Calculated properties

Within TM, AgSO4 [P-1] (+3% (010) biaxial strain) is found to have a density of states within about 0.4 eV of the Fermi level of 0.316 states/eV per atom.

GaScIn2N4 [Cm] was studied in MACE-MPA-0 (machine-learned potential), where its lowest optical phonon at the zone centre (negative if imaginary) equals 80.01 cm⁻¹.

CuAuMg6Zn4 [Imm2] was studied in SevenNet-0 (machine-learned potential), where its elastic Debye temperature equals 180.4 K.

Ir2ZnGa [P4/mmm] (keeping the Ir2ZnAl lattice) was studied in r2SCAN meta-GGA, where its mean distance to the nearest neighbour equals 2.587 Å and its mean distance from the Ga site to its 8 nearest neighbours equals 2.581 Å.

Pt4NbW3 [I4/mmm] was studied in PET-MAD-S 1.6 (machine-learned potential), where its volume equals 15 Å³/atom.

Cu2CdSiSe2Te2 [C2] was studied in PET-MAD-S 1.6 (machine-learned potential), where its shear modulus (Hill average) equals 22.24 GPa, its Young's modulus (Hill average) equals 58.99 GPa, its Poisson's ratio (Hill average) equals 0.326, its longitudinal speed of sound in a polycrystal equals 3.914 km/s, its transverse speed of sound in a polycrystal equals 1.988 km/s and its elastic Debye temperature equals 226.5 K.

ZnCd3S3Se [P3m1] (at 1 GPa) was studied in HSE06 hybrid DFT, where its calculated smallest direct gap equals 1.750 eV.

Within PBEsol+D3(BJ), RbNaZnS2 [C2/c] is found to have a hole mass (harmonic mean over directions) of 1.147 m_e.

Within TASK, Mg2In2Se3Te2 [P-3m1] is found to have a mean electron mass of 0.32 m_e.

Within r2SCAN meta-GGA, K2MgH3F [Immm] (+1% biaxial strain in the (001) plane) is found to have an energy relative to the unstrained cell of 0.690 meV/atom and a mean in-plane stress, positive in tension of 0.698 GPa.

Ta2NbMo3 [P4/mmm] was studied in LDA+SOC, where its density of states within about 0.2 eV of the Fermi level equals 0.602 states/eV per atom.

Within HSE06 hybrid DFT, ZrNi6Al [P4/mmm] (at 16 GPa) is found to have a volume of 11 Å³/atom.